First-principles data

* tetragonal YbPd₂Pb₂ intermetallic [#139]: PBEsol (remark: 4f levels left out) calculated E_gap 0.00 eV